DFT results

Within r2SCAN+rVV10, the reaction Hf(NMe2)4 → C8H23HfN4* + H* (by C-H scission; Hf(NMe2)4 = tetrakis(dimethylamido)hafnium) at a full inhibitor layer of C6H6 (bound by C6H6 → C6H6*; 2.5 per nm²) on bare Ru(0001) surface (1.57 nm² cell) (remark: includes a rearrangement of the surface; the inhibitors move aside, over an unknown barrier) is found to have an atoms-in-molecules (AIM) charge of the reacting C atom at the transition state of 0.34 e and an atoms-in-molecules (AIM) charge of the reacting H atom at the transition state of -0.14 e.